{"formula": "Hg4PbS3Se2", "sg": "C2/m, #12", "xc": "N12", "electronic DOS in a window of about ±0.2 eV centered on the Fermi energy [states/eV per atom]": 0.135}
{"formula": "Pt-Ni-Pb compound Pt2Ni3Pb4", "sg": "P3m1, #156", "case": "-1.5% biaxial strain parallel to (0001)", "xc": "r2SCAN+SOC", "electronic DOS in a window of about ±0.2 eV centered on the Fermi energy [states/eV per atom]": 0.503, "total energy per atom referenced to zero strain [meV/atom]": 5.715, "direction-averaged in-plane stress σip (positive for tension) [GPa]": -3.274}
{"formula": "Al-Y-Ag compound AlYAg2", "sg": "Fm-3m, #225", "xc": "DFT-r2SCAN", "electronic DOS in a window of about ±0.2 eV centered on the Fermi energy [states/eV per atom]": 0.343, "Fermi velocity averaged over the Fermi surface [10⁵ m/s]": 7.204, "G_Hill [GPa]": 21.57, "VRH Young's modulus [GPa]": 60.02, "c11 [GPa]": 112.4, "c12 [GPa]": 81.88}
{"formula": "BaPt2BiSb (barium platinum bismuth antimonide)", "sg": "P2_1/m, #11", "case": "constrained to the BaAu2BiSb lattice", "xc": "DFT-r2SCAN", "remark": "doubtful", "electronic DOS in a window of about ±0.2 eV centered on the Fermi energy [states/eV per atom]": 0.551}
{"formula": "W-Rh-Al compound WRh2Al", "sg": "P4/mmm, #123", "case": "+1% biaxial strain parallel to (100)", "xc": "DFT-HSE06", "electronic DOS in a window of about ±0.2 eV centered on the Fermi energy [states/eV per atom]": 0.205, "Fermi velocity averaged over the Fermi surface [10⁵ m/s]": 8.675, "total energy per atom referenced to zero strain [meV/atom]": 4.870, "direction-averaged in-plane stress σip (positive for tension) [GPa]": 5.681}
{"formula": "Mo-Ir-Ni compound Mo5Ir3Ni2", "sg": "Cm, #8", "case": "at 10 gigapascals", "xc": "r2SCAN+rVV10", "electronic DOS in a window of about ±0.2 eV centered on the Fermi energy [states/eV per atom]": 0.827}
{"formula": "Ti2HfVN4 (titanium hafnium vanadium nitride)", "sg": "R3m, #160", "case": "-1.5% biaxial strain parallel to (0001)", "xc": "mBEEF", "electronic DOS in a window of about ±0.2 eV centered on the Fermi energy [states/eV per atom]": 0.485, "total energy per atom referenced to zero strain [meV/atom]": 7.561, "direction-averaged in-plane stress σip (positive for tension) [GPa]": -7.763}
{"formula": "Ta-W compound Ta8W", "sg": "I4/mmm, #139", "xc": "DFT-PBEsol", "electronic DOS in a window of about ±0.2 eV centered on the Fermi energy [states/eV per atom]": 1.189}